PBEsol run on a single Co adatom at a B step (with a triangular microfacet) of Pd(111) (remark: the adatom is metastable, as it's lower once it enters or rearranges the surface) finished: nearest-neighbor Pd distance at the step foot = 2.38 Å, QTAIM charge at the foot of the step = 0.43 e, Hirshfeld spin moment, absolute value, at the step's foot = 2.31 μ_B